{"formula": "ordered BiIn0.5Ga0.5O3", "sg": "No. 187", "xc": "rSCAN", "calculated E_gap [eV]": 1.61}
{"formula": "ordered Zr0.5Ti0.5S2", "sg": "No. 119", "xc": "PET-OMAD-S (machine-learned potential)", "volume [Å^3/atom]": 21.0}
{"formula": "WMoN2", "sg": "P-6m2", "case": "P-6m2 order with 6% unlike pairs", "xc": "DFT-PBEsol", "volumetric mass density [g/cm^3]": 12.92, "average nearest-neighbor distance [Å]": 2.160, "unit-cell edge length a [Å]": 2.835, "c-axis lattice parameter [Å]": 22.74}
{"formula": "MnAuC2O6", "sg": "No. 148", "case": "at a pressure of 5 GPa", "xc": "PW91", "volume [Å^3/atom]": 10.7}